Simulation summary

We ran r²SCAN on Cd3O2S (Cc) and found that its lattice parameter along the a axis is 6.493 angstrom, its unit cell dimension b is 11.37 angstrom and its cell parameter along the c axis is 6.448 angstrom. When the point defect Lu<sub>La</sub> (10-fold site) in La3 Pt2 (#148) (1 in 18) is calculated with r²SCAN, the density of states N(E) averaged over approximately E<sub>F</sub> ± 0.4 eV is 0.907 states/eV per atom. We ran LDA on Mg1 Se4 Te1 Zn4 (#44) (remark: doubtful: it includes the strain energy of another functional's geometry) and found that its formation enthalpy is -0.63 eV atom⁻¹. As measured, ZrN (cubic, Fm-3m) has a density of 7.32 g/cm³ (293 K). We ran r²SCAN on ZrN (P-62m) and found that its lattice parameter along the a axis is 5.477 angstrom, its cell parameter along the c axis is 3.049 angstrom, its density is 6.617 g/cm3, its average nearest-neighbour interatomic distance is 2.220 angstrom and its mean nearest-neighbour (NN) distance of zirconium for a coordination number of 3 is 2.241 angstrom. We ran GGA-PBEsol on V1 W8 (#139) and found that its bulk elastic modulus is 310 GPa. When a (100)-oriented surface of Co1 Ni1 Si4 (#59) (7.5 Å film) is calculated with LDA, the calculated band gap E<sub>g</sub> is 0.00 eV. When a (11-20)-oriented surface of Au1 Cu1 Ga2 O4 (#187) (7.5 Å film) is calculated with HSE, the calculated band gap E<sub>g</sub> is 1.33 eV. We ran vdW-DF3-opt1 on LaInAl (P-6m2) and found that its density of states N(E) averaged over approximately E<sub>F</sub> ± 0.2 eV is 0.522 states/eV per atom and its mean Fermi speed is 4.942 10⁵ m/s. We ran LDA on the (010) surface of Ni2GeSi (Pmc21) (11.3 Å film) and found that its density of states N(E) averaged over approximately E<sub>F</sub> ± 0.2 eV is 0.487 states/eV per atom. We ran GGA-PBEsol on Ag2CoSn3Se8 (R-3m) and found that its lattice parameter along the a axis is 7.814 angstrom and its cell parameter along the c axis is 18.81 angstrom. When a neutral O interstitial in Sr2Zn4GeSi3 (P-4m2) (30-atom cell) is calculated with BEEF-vdW, the density of states N(E) averaged over approximately E<sub>F</sub> ± 0.4 eV is 0.198 states/eV per atom. We ran r²SCAN on Ag1 La1 Y1 Zn1 (#99) and found that its density of states N(E) averaged over approximately E<sub>F</sub> ± 0.4 eV is 0.859 states/eV per atom. We ran GGA-PBEsol on K2PdTe2 (Immm) and found that its formation enthalpy is -0.78 eV atom⁻¹. When the point defect Pt<sub>Ni</sub> in Ni2 Sr1 Zn3 (#191) (1 in 12) is calculated with LDA (remark: doubtful: it includes the strain energy of another functional's geometry), the ΔE<sub>sub</sub> is -1.06 eV. We ran r²SCAN on the Ca_Cu defect in stannite-type Cu2ZnGeS4 (on 1 of 10 sublattice sites) and found that its ΔE<sub>sub</sub> is -1.54 eV. We ran GGA-PBEsol on the (11-20) surface of Mg2Cd2Se3Te (R3m) (6.5 Å film) and found that its calculated minimum direct band gap is 1.868 eV. We ran PET-MAD-S 1.6 (machine-learned potential) on the point defect v<sub>In</sub>[0] (10-fold site) in Au4 In9 Pd11 (#65) (48-atom cell, from the pure elements) and found that its energy of formation is 1.04 eV. When a (11-20)-oriented surface of Hg1 S1 Te3 Zn3 (#156) (10.6 Å film) is calculated with SevenNet-0 (machine-learned potential), the γ<sub>surf</sub> is 0.05 J m⁻². We ran r²SCAN on the point defect v<sub>N</sub>[0] (next to 2 Hf and 4 Zr) in Hf2 N8 Nb1 Zr5 (#10) (32-atom cell) and found that its density of states N(E) averaged over approximately E<sub>F</sub> ± 0.4 eV is 0.325 states/eV per atom. We ran GGA-PBEsol on the point defect Pb<sub>Pd</sub> in Pd1 Se2 (#205) (6.25% Pb) and found that its calculated HOMO-LUMO gap is 0.000 eV. When Cu2Cd3HgGa2Se8 (C2) is calculated with vdW-DF-C09 (remark: doubtful: it includes the strain energy of another functional's geometry), the alloy formation enthalpy from the I-42m parent compounds CuHg<sub>2</sub>GaSe<sub>4</sub> and CuCd<sub>2</sub>GaSe<sub>4</sub> is 0.224 meV atom⁻¹. We ran optB88-vdW on Ga substituting for Hg in Cd2HgZnTe4 (R3m) (1 in 4) (remark: doubtful: it includes the strain energy of another functional's geometry) and found that its ΔE<sub>sub</sub> is -0.09 eV. We ran GGA-PBEsol on the point defect Ti<sub>Nb</sub>[0] in Ba3 Nb2 O9 Ti1 (#164) (30-atom cell) and found that its density of states N(E) averaged over approximately E<sub>F</sub> ± 0.4 eV is 0.228 states/eV per atom. When the point defect Cd<sub>Ag</sub> in Ag1 P1 Pd5 (#123) (1 in 4) is calculated with HSE, the density of states N(E) averaged over approximately E<sub>F</sub> ± 0.4 eV is 0.317 states/eV per atom. We ran rev-vdW-DF2 on the (110) surface of TiNbC2 (P4/mmm) (8.8 Å film) and found that its electron work function is 4.15 eV. We ran HSE on the point defect v<sub>Te</sub>[0] (site 1 of 4) in Cd5 Se3 Te4 Zn2 (#1) (28-atom cell) and found that its calculated largest gap near E<sub>F</sub> is 1.817 eV and its calculated HOMO-LUMO gap is 1.817 eV. When Ge1 Pd1 Zr1 (#62) is calculated with MACE-MPA-0+D3(BJ) (machine-learned potential), the mean atomic volume is 16.8 A^3/atom. We ran r²SCAN on the point defect Al<sub>Ge</sub> in Ge2 Ir1 Ni1 Si2 (#166) (1 in 8) and found that its ΔE<sub>sub</sub> is -1.06 eV. We ran r²SCAN on C2 Mo1 Ta1 V1 (#160) and found that its calculated band gap E<sub>g</sub> is 0.00 eV. When Ca1 Co1 Mo1 O6 Sr1 (#82) is calculated with MS-PBEl, the density of states N(E) averaged over approximately E<sub>F</sub> ± 0.4 eV is 0.122 states/eV per atom, the spin polarization near E<sub>F</sub> is 82.49 % and the maximum atom-resolved spin moment is 0.942 μB. When a neutral P vacancy (site 1 of 2) in Zn2Sn2P3Sb (C2) (32-atom cell) is calculated with HSE, the calculated largest gap near E<sub>F</sub> is 0.629 eV and the calculated HOMO-LUMO gap is 0.000 eV. When the point defect Sc<sub>Al</sub>[0] in Al3 Mo1 Sc2 (#166) (24-atom cell, from the pure elements) is calculated with MS-B86bl (remark: doubtful: it includes the strain energy of another functional's geometry), the energy of formation is 1.78 eV.